First-principles data

## Zr_1 on Au(111)
r2SCAN+rVV10 results
shortest distance to an Au atom at the transition state of the lowest-barrier hop: 2.54 Å
transition-state height above the clean surface's topmost atom, for the lowest-barrier hop: 1.73 Å
Bader charge at the transition state for the most favourable hop: 1.58 e
unsigned Hirshfeld spin moment of the adatom in the transition state for the easiest hop: 0.35 Bohr magnetons